Simulation summary

compound, space group, case, theory, result
BaCuZn2Ga, Imm2, lattice fixed to that of BaAgZn2Ga, r2SCAN meta-GGA, "density of states within about 0.2 eV of the Fermi level 0.442 states/eV per atom; Drude plasma energy (mean over directions) 4.119 eV; resistivity times mean free path, ρλ (mean over directions) 20.16 10⁻¹⁶ Ω m²"
PbSi3C3Sn, Pm, +1% biaxial strain in the (001) plane, HSE06 hybrid DFT, "density of states within about 0.2 eV of the Fermi level 0.230 states/eV per atom; energy relative to the unstrained cell 2.323 meV/atom; mean in-plane stress, positive in tension 2.453 GPa"
VMoN2, Pnnm, -, optB88-vdW, density of states within about 0.2 eV of the Fermi level 0.480 states/eV per atom
Ru2Al3, I4/mmm, under biaxial strain of -1.5% in the (110) plane, HSE06 hybrid DFT, "density of states within about 0.2 eV of the Fermi level 0.179 states/eV per atom; energy relative to the unstrained cell 7.913 meV/atom; mean in-plane stress, positive in tension -6.542 GPa"
V5Pd, Cmmm, at 3 GPa, rev-vdW-DF2, density of states within about 0.2 eV of the Fermi level 0.909 states/eV per atom
Ag4CuAl5, P-6m2, -, DFT (PBEsol), density of states within about 0.2 eV of the Fermi level 0.237 states/eV per atom; shear modulus (Hill average) 38.67 GPa; Young's modulus (Hill average) 103.8 GPa; elastic constant C11 149.8 GPa; elastic constant C12 90.31 GPa; elastic constant C13 76.64 GPa
RbAuS, P-6m2, -, MS2, density of states within about 0.2 eV of the Fermi level 0.063 states/eV per atom
VNbW2C2, Pm, lattice fixed to that of TaNbW2C2, r2SCAN+rVV10, density of states within about 0.2 eV of the Fermi level 0.450 states/eV per atom